With PBEsol on HSE06 geometries, we obtain for Ca on Hf's site next to Ta on Hf's site in monoclinic HfO2 [P21/c] (charge 0, spin 1/2, about C1 symmetry, nucleus: Ca with 7 O at 2.25 to 2.37 Å, part of the defect, 2.35 Å from the atom with the most spin) (remark: this charge is never the stable one) a CQ(⁴³Ca) of -3.03 MHz and an integrated spin magnetization in the atom's Voronoi volume of 0.015 electrons.